First-principles data

orthorhombic Hf0.5Zr0.5O2(100) on amorphous SiO2, Hf atom (bonded to 7 O at 1.94 to 2.31 Å; 3.8 Å from the defect's centre; 1.4 Å into the orthorhombic Hf0.5Zr0.5O2 from the interface) at interstitial H (charge +1; 1.4 Å into the amorphous SiO2 from the interface) in a stack | HSE06 hybrid DFT (remark: one small model of the interface; the alloy is an ordered stand-in) | intrinsic-atomic-orbital (IAO) charge of Hf (ground state) 1.54 e
monoclinic HfO2(001) on amorphous SiO2, Hf atom (bonded to 6 O at 2.06 to 2.32 Å and 1 Hf at 3.44 Å; 2.3 Å from the defect's centre; 1.5 Å into the monoclinic HfO2 from the interface) at an O vacancy (charge -2; 0.2 Å into the monoclinic HfO2 from the interface) in a stack | HSE06 hybrid DFT (remark: one small model of the interface) | intrinsic-atomic-orbital (IAO) charge of Hf (ground state) 1.24 e
amorphous HfO2 on amorphous Al2O3, Hf atom (bonded to 5 O at 2.02 to 2.46 Å and 1 Hf at 3.43 Å; 1.7 Å from the defect's centre; 4.4 Å into the amorphous HfO2 from the interface) at an O vacancy (charge 0; 3.1 Å into the amorphous HfO2 from the interface) in a stack | HSE06 hybrid DFT (remark: one small model of the interface) | intrinsic-atomic-orbital (IAO) charge of Hf (ground state) 1.20 e
non-crystalline HfO2 layer over a non-crystalline InGaZn4O7 underlayer, Hf atom (bonded to 6 O at 2.00 to 2.17 Å; 5.7 Å into the amorphous HfO2 from the interface) in a stack | HSE06 hybrid DFT (remark: one small model of the interface) | intrinsic-atomic-orbital (IAO) charge of Hf (ground state) 1.55 e
non-crystalline HfO2 layer over a non-crystalline In2O3 underlayer, Hf atom (bonded to 6 O at 2.02 to 2.25 Å; 0.6 Å into the amorphous HfO2 from the interface) in a stack | HSE06 hybrid DFT (remark: one small model of the interface) | intrinsic-atomic-orbital (IAO) charge of Hf (ground state) 1.65 e